rutile vanadium(IV) oxide (space group P42/mnm, no. 136) by SCAN+rVV10 → density of states within about 0.2 eV of the Fermi level 0.442 states/eV per atom, spin polarisation near the Fermi level 100 %, largest spin moment on one atom 1.113 μB
SnB (space group R3m, no. 160) by MS-PBEl → density of states within about 0.2 eV of the Fermi level 0.280 states/eV per atom, mean Fermi velocity 10.82 10⁵ m/s
HfV2SSe5 (space group P3m1, no. 156) by r²SCAN+D3(BJ) → density of states within about 0.2 eV of the Fermi level 0.396 states/eV per atom, spin polarisation near the Fermi level 79.01 %, largest spin moment on one atom 1.373 μB
RhSn2 (space group I4/mcm, no. 140), +2% biaxial strain in the (110) plane by r²SCAN → density of states within about 0.2 eV of the Fermi level 0.399 states/eV per atom, energy relative to the unstrained cell 9.350 meV/atom, mean in-plane stress, positive in tension 3.717 GPa
AlZn3 (space group R-3m, no. 166), +3% biaxial strain in the (0001) plane, other dimensions held by r²SCAN-L → density of states within about 0.2 eV of the Fermi level 0.297 states/eV per atom, mean Fermi velocity 13.65 10⁵ m/s, mean in-plane stress, positive in tension 4.767 GPa
Y6Al2C (space group Fm-3m, no. 225) by GGA-PBEsol (remark: doubtful: the average over energy may be far from the value at the Fermi level itself, and can even change the other way) → density of states within about 0.2 eV of the Fermi level 0.656 states/eV per atom
ScWB2 (space group Amm2, no. 38) by r²SCAN → density of states within about 0.2 eV of the Fermi level 0.320 states/eV per atom, mean Fermi velocity 5.075 10⁵ m/s, Drude plasma energy (mean over directions) 4.695 eV, resistivity times mean free path, ρλ (mean over directions) 12.91 10⁻¹⁶ Ω m²
Mn2CoSn (space group F-43m, no. 216) by TM → density of states within about 0.2 eV of the Fermi level 1.266 states/eV per atom, mean Fermi velocity 2.203 10⁵ m/s, spin polarisation near the Fermi level -58.49 %, largest spin moment on one atom 3.127 μB
AgPtPd2 (space group P4/mmm) by HSE03 (remark: doubtful) → density of states within about 0.2 eV of the Fermi level 0.707 states/eV per atom, mean Fermi velocity 4.008 10⁵ m/s
V4NbC4 (space group I4/m) by LDA → density of states within about 0.2 eV of the Fermi level 0.701 states/eV per atom
Mg4IrCu (space group I422, no. 97), at 10 GPa by HSE06 → density of states within about 0.2 eV of the Fermi level 0.132 states/eV per atom
Mg4AuAg2 (space group R-3m, no. 166) by TASK → density of states within about 0.2 eV of the Fermi level 0.224 states/eV per atom